cubic Ge (No. 227), CTB on (111), p-type, carrier concentration 10×10²⁰ cm⁻³
functional: r2SCAN
normal displacement across the fault (positive for expansion): 0.027 Å

niobium at the coincidence-lattice interface of molybdenum (110) with the nitrogen-terminated (111) face of TiN, solute coverage 1 atom per 0.98 nm², 14:13 coincidence cell, 0.8° rotation, TiN strained 0.2% and -2.7%
functional: r2SCAN
remark: not checked against measurements; an idealized interface, with no sites tried inside the TiN; the fracture surfaces are metastable
ΔE$_{seg}$^s, bulk Mo substitutional site → TiN fracture surface (negative if segregation is favored): -2.25 eV

amorphous InGaZnO$_{4}$ (a-InGaZnO$_{4}$), Ga atom (bonded to 4 O; 3.85 Å from the defect) at an O vacancy holding two H (charge +2; as one H on metal and a hydroxyl; the missing O was bonded to 1 In, 1 Ga and 1 Zn; nearest metals Zn at 1.9 Å, Ga at 2.0 Å, In at 2.5 Å, Ga at 2.7 Å and Ga at 3.1 Å)
functional: LAK on r²SCAN geometries
remark: such values missed their lab check; a learned potential made the glass
⁷¹Ga C_Q: 28.1 MHz

HfO$_{2}$/SiO$_{2}$ doped with Al on (001)-oriented Si, O atom (bonded to 1 Si at 1.61 Å and 1 Al at 1.70 Å with an angle of 147°; 0.8 Å into the amorphous SiO2 from the SiO2/HfO2 interface nearest the channel's upper face) in a stack
functional: HSE06
remark: one small model of the interface
ground-state intrinsic atomic orbital charge q$_{IAO}$ of O: -0.94 e

CaF2 (Fm-3m), vacancy of F, in its lowest form at each charge
functional: HSE06
remark: not checked against measurements
defect relaxation volume in charge state +1 at E$_{F}$ = E$_{VBM}$: 0.5 Å3
trace of the relaxation volume tensor for q = +1, E$_{F}$ at the CBM: 12.7 Å3
slope of defect formation energy vs. (001) biaxial tensile strain, charge state +1, Fermi level at VBM: -4 meV/%
dE_f/dε (uniaxial stress ∥ [110], tensile ε > 0, q = +1, E$_{F}$ = E$_{VBM}$): -1 meV/%

thermal atomic layer deposition of RhAl on the Al/Rh-terminated RhAl(110) surface with sequential Rh(CH$_{2}$CHCH$_{2}$)$_{3}$ and Al(CH$_{3}$CH(CH$_{2}$)CH$_{3}$)3 pulses, doses: 10 Pa for 2 s then 100 Pa for 10 s, with 5 s purges
functional: a mean-field microkinetic model on optB88-vdW//rev-vdW-DF2 (worse than guessing on published processes)
remark: this model missed its lab check; the model has no sink for the precursor's carbon, so any that stays limits growth; no growth of RhAl, with solid C favoured; that may be false, as this functional puts deposition too far uphill; the co-reactant alone keeps depositing its own metal; not yet steady
net GPC (Al, 200 °C): 0.17 atoms/nm²
net GPC (Rh, 200 °C): 0.0067 atoms/nm²

the aqueous cleavage of the Ge-H bond of Ge(GeH3)2F-H (a cluster model of germanium) by HF2⁻, 3 further explicit waters, etchant at 1 mol/L, associative path
functional: r²SCAN-D4/SMD//B3LYP-D4
remark: this method missed its lab check; the change with temperature is unreliable; ωB97M-V's barriers for Ge and SiGe are far above those from measured etch rates
base-10 logarithm of the per-bond Eyring rate in s⁻¹ at 80 °C and an etchant concentration of 1 mol L⁻¹: -3.5

gas-phase EI fragmentation pathway Bi(OH)₃ + e⁻ → [Bi(OH)₂]⁺ + OH + 2e⁻
functional: B2GP-PLYP-D3(BJ)//ωB97X-D3(BJ)
remark: not checked against measurements
minimum energy thermochemically required for the reaction at 0 K: 10.82 eV